Crystal; System; Method; CH group charge (Hirshfeld) [e]; q_Hirshfeld of the C atom not bonded to H [e]; Least positive Hirshfeld charge at a single F center [e]; Highest Hirshfeld charge on any F atom [e]
gaseous CF2=CH⁻; singlet, anion of: 2,2-difluorovinyl radical; ωB97X-D3(BJ); -0.58; -0.06; -0.19; -0.17